hexagonal CeAgSn (P6_3mc, hexagonal) | DFT (r2SCAN) | ΔEf: -0.65 eV/atom
monoclinic Li4CoPoO6 (C2, monoclinic) | hybrid DFT (HSE06) | calculated smallest direct band-gap energy Eg,dir: 2.00 eV | calculated band-gap energy (incl. SOC): 1.95 eV
ZrMoB2 (Amm2) | DFT (r2SCAN) | bulk elastic modulus: 240 GPa
rhombohedral LiAcMn2H8 (R-3, rhombohedral) | hybrid DFT (HSE06) | calculated smallest direct band-gap energy Eg,dir: 2.34 eV | calculated band-gap energy (incl. SOC): 2.27 eV
monoclinic Li2SrGeO2S2 (C2, monoclinic) | DFT (r2SCAN) | electron effective mass in a direction tilted 11 degrees from the perpendicular to the ab plane: 0.42 m₀ | effective mass mn* for electrons 11° away from the a axis: 0.48 m₀ | electron m* (∥ b): 0.51 m₀
orthorhombic Ti3AlN (Cmcm, orthorhombic) | DFT (r2SCAN) | calculated bandgap: 0.00 eV
orthorhombic NpI2Cl3 (Imm2, orthorhombic) | r2SCAN+rVV10 | ΔEf: -1.37 eV/atom
monoclinic NiNTe (P2_1/c, monoclinic) | hybrid DFT (HSE06) | calculated band-gap energy (incl. SOC): 0.00 eV
rhombohedral ordered Cs0.625Rb0.375F (R-3m, rhombohedral) | r2SCAN shifted to the HSE06 gap | zero-frequency electronic refractive index: 1.49 | ε∞: 2.23 | optical constant n at 589 nm: 1.50 | optical birefringence (λ → ∞): 0.001 | optical anisotropy Δn (589 nm): 0.001 | Abbe value: 79
rhombohedral Sc4NiRh2Zn (R-3m, rhombohedral) | DFT (r2SCAN) | absorption cross section per unit volume of a small sphere in water from 400 to 700 nm: 21 μm²/μm³ | absorption cross section per unit volume of a small sphere in water from 700 to 1350 nm: 7.5 μm²/μm³
hexagonal La3Ir2PtZn3 (P-62m, hexagonal) | DFT (r2SCAN) | bare conduction-electron plasma energy Ep: 3.31 eV | lowest bare plasma energy over all polarisations: 2.89 eV | lowest bulk plasmon energy: 12.88 eV | plasmonic quality factor −ε1/ε2 at 633 nm: 0.12 | solar absorptance at zero transmittance: 40 % | luminous transmittance T_lum for a 10 nm thin film: 24 %
orthorhombic ordered CuTe0.25S0.75 (Pmn2_1, orthorhombic) | hybrid DFT (HSE06) | calculated bandgap: 0.00 eV
trigonal Zr8C3Sb2N3 (P-3m1, trigonal) | DFT (r2SCAN) | CIE L*: 80 | color coordinate a*: -2 | colour coordinate b*: 12 | CIELAB chroma C*: 13
rhombohedral BaHgO2 (R-3m, rhombohedral) | r2SCAN shifted to the HSE06 gap | zero-frequency electronic refractive index: 1.88 | ε∞: 3.53 | optical constant n at 589 nm: 1.93 | optical birefringence (λ → ∞): 0.292 | optical anisotropy Δn (589 nm): 0.331 | Abbe value: 24
Ta6Mo5Ni (Immm) | DFT (r2SCAN) | N(EF) including spin-orbit coupling: 0.56 per eV per atom
monoclinic CuCo11O16 (P2/m, monoclinic) | r2SCAN+U | ΔE to next VB (same spin): 0.05 eV
orthorhombic La4SiBiN (Cmcm, orthorhombic) | r2SCAN+rVV10 | silicon electric field gradient (Vzz): -1.41 ×10²¹ V/m² | (Vxx − Vyy)/Vzz at the Si site: 0.80 | bismuth electric field gradient (Vzz): 10.9 ×10²¹ V/m² | (Vxx − Vyy)/Vzz at the Bi site: 0.16 | magnitude of the Bi quadrupole coupling constant: 111 MHz | highest Bi NQR frequency: 18.4 MHz
monoclinic Au5Sb (C2/m, monoclinic) | DFT (r2SCAN) | mean Au Bader volume: 18.8 Å3 | mean Sb Bader volume: 19.1 Å3
monoclinic C16H14N2OS (P2_1, monoclinic) | r2SCAN+rVV10 | stiffness matrix element C11: 26.2 GPa | stiffness matrix element C12: 8.3 GPa | stiffness matrix element C13: 4.2 GPa | stiffness matrix element C22: 20.6 GPa | stiffness matrix element C23: 6.7 GPa | stiffness matrix element C33: 20.7 GPa
monoclinic RbTl5Cl6 (C2/m, monoclinic) | r2SCAN+rVV10 | electron density-of-states effective mass: 0.90 m₀ | conduction band effective density of states Nc at 300 K: 2.1e+19 per cm³ | gap to the next-higher conduction band: 0.68 eV | effective mass (holes): 0.81 m₀ | hole DOS mass mdh: 1.6 m₀ | 300 K effective density of valence-band states NV: 5e+19 per cm³
BaLaS2 (P63/mmc) | r2SCAN+rVV10 | absorption cross section per unit volume of a small sphere in water from 400 to 700 nm: 9.6 μm²/μm³ | absorption cross section per unit volume of a small sphere in water from 700 to 1350 nm: 30 μm²/μm³
ZrIrZn2 (Pmmn) | DFT (r2SCAN) | Zr 4d partial density of states at the Fermi level per eV per Zr atom: 0.69 | Ir 5d partial density of states at the Fermi level per eV per Ir atom: 0.34 | Zn 3d partial density of states at the Fermi level per eV per Zn atom: 0.010
tetragonal BaPdPtAl2 (P4/nmm, tetragonal) | DFT (r2SCAN) | hyperbolic bandwidth: 0.00 eV | mean imaginary dielectric constant ε₂ due to interband transitions at wavelengths of 800 to 2500 nm: 36
Na4La3YTe8 (R-3m) | r2SCAN+rVV10 | avg. Bader charge (Na): 0.86 e | avg. Bader charge (La): 1.75 e | avg. Bader charge (Y): 1.89 e | avg. Bader charge (Te): -1.32 e
monoclinic Rb2TlInBr4 (P2/m, monoclinic) | r2SCAN+rVV10 | m*h (9° off [10−1]): 4.3 m₀ | mh* along b: 4.4 m₀ | m*h (9° off [101]): 5.8 m₀
hexagonal C8H4F6N4Zn (P6_4, hexagonal) | r2SCAN+rVV10 | bulk elastic modulus: 19 GPa
tetragonal RuPt6Zn (P4/mmm, tetragonal) | DFT (r2SCAN) | occupation n_4d per Ru atom: 7.1 | mean energy of the filled ruthenium 4d states measured from the Fermi level: -3.14 eV | occupation n_5d per Pt atom: 9.0 | mean energy of the filled platinum 5d states measured from the Fermi level: -3.55 eV | occupation n_3d per Zn atom: 10 | mean energy of the filled zinc 3d states measured from the Fermi level: -7.28 eV
monoclinic RbCuPdS5 (P2_1/m, monoclinic) | hybrid DFT (HSE06) | calculated bandgap: 2.01 eV
orthorhombic RbKPb2F6 (Amm2, orthorhombic) | DFT (r2SCAN) | avg. Bader charge (Rb): 0.91 e | avg. Bader charge (K): 0.90 e | avg. Bader charge (Pb): 1.55 e | avg. Bader charge (F): -0.82 e
tetragonal BaSr2In2O6 (I4/mmm, tetragonal) | r2SCAN shifted to the HSE06 gap | calculated excess of the optical onset over the energy gap: 0.78 eV | photon energy hν at the 10 per micron onset of direct absorption: 4.62 eV | optical absorption coefficient for vertical transitions at a wavelength of 589 nm: 0.00 per μm | maximum theoretical PV efficiency for a 0.5-micrometer-thick absorber (direct absorption only): 4.0 %
C12H10N2O5Pb (Cc) | r2SCAN+rVV10 | mean N Bader volume: 14.4 Å3 | mean H Bader volume: 5.3 Å3 | mean Pb Bader volume: 22.1 Å3 | mean C Bader volume: 9.7 Å3 | mean O Bader volume: 16.5 Å3
orthorhombic TiPd3Cu (Cmcm, orthorhombic) | DFT (r2SCAN) | magnitude of the Cu quadrupole coupling constant: 22.1 MHz | highest Cu NQR frequency: 11.1 MHz